First-principles data

Crystal  Space group  Case  Functional  Remark  Result
rhombohedral GaAlAsSb  R3m  +1.6% biaxial strain parallel to (0001)  PBE  -  average volume per atom 27 A^3/atom
hexagonal LaFe3Si2  P6/mmm  +1.2% biaxial strain parallel to (0001)  rSCAN  -  average volume per atom 16 A^3/atom
monoclinic In2GaAlO6  Cm  +2% (001) biaxial strain, out-of-plane dimension fixed  r2SCAN  -  electron effective mass 0.24 m_e
CuPt-ordered In2PAs  R3m  -0.5% uniaxial deformation along [0001]  PBE  without LO-TO splitting  maximum zone-center phonon frequency (no LO-TO splitting) 293 1/cm